DFT results

crystal & system & functional & remark & conduction band velocity renormalization v/v$_{undoped}$ at the nominal Fermi level for one electron per dopant (corrected for Brillouin-zone folding) & retained spectral weight (unfolded conduction band, at the level for 1 electron/dopant) [%] & site-projected CB weight on Si (at the filling level for 1 electron/dopant) [%] & host CB weight on the substitution site before doping (at E$_{F}$ for one electron per dopant) [%] \\
\hline
rutile GeO2 (P42/mnm) with Si on 4.17% of the Ge sites (1.5×10²¹ cm⁻³) & periodic array of neutral dopants, at the undoped r2SCAN lattice, no spin-orbit coupling & HSE06 on r²SCAN geometries & not checked against measurements & 0.99 & 99 & 0.7 & 2.4 \\